When a pair made of a substitutional lithium impurity at the gallium site and a substitutional manganese impurity at the gallium site in GaN (charge 0, spin 1, about Cs symmetry, nucleus: Li with 4 N at 1.98 to 2.27 Å, part of the defect, 3.24 Å from the atom with the most spin) is calculated with DD-PBE0 on HSE06 geometries, the a_iso(⁷Li) is 0.72 MHz, the anisotropic ⁷Li hyperfine constant b (A∥ = a + 2b) is 0.89 MHz, the ⁷Li quadrupolar coupling constant CQ is -0.26 MHz and the spin density integrated over the atom's Voronoi cell is 0.003 electrons.

We ran PBEsol on HSE06 geometries on a pair made of a substitutional hafnium impurity at the gallium site and a substitutional lithium impurity at the gallium site in β-Ga₂O₃ (charge +1, spin 1, on the Ga site with 4 O at a mean 1.84 Å and the Ga site with 6 O at a mean 2.00 Å, about C1 symmetry, nucleus: Li with 4 O at 1.82 to 1.94 Å, part of the defect, 1.94 Å from the atom with the most spin) and found that its a_iso(⁷Li) is -2.73 MHz, its anisotropic ⁷Li hyperfine constant b (A∥ = a + 2b) is -1.07 MHz, its ⁷Li quadrupolar coupling constant CQ is 0.10 MHz and its spin density integrated over the atom's Voronoi cell is -0.005 electrons.

We ran DD-PBE0 on HSE06 geometries on a pair made of a substitutional lithium impurity at the magnesium site and a substitutional sodium impurity at the magnesium site in MgO (charge 0, spin 1, about C2v symmetry, nucleus: Li with 4 O at 1.96 to 2.11 Å, part of the defect, 2.4 Å from the atom with the most spin) (remark: HSE06, which gave the structure, may spread the hole too far) and found that its a_iso(⁷Li) is -3.95 MHz, its anisotropic ⁷Li hyperfine constant b (A∥ = a + 2b) is -0.88 MHz, its ⁷Li quadrupolar coupling constant CQ is -0.13 MHz and its spin density integrated over the atom's Voronoi cell is 0.002 electrons.